Calculated properties

- NaLaHf2O6 (R3): r2SCAN+rVV10 density 7.75 g/cm³, decomposition energy (negative if stable) 34 meV per atom, crystal binding energy relative to isolated atoms 7.14 eV/atom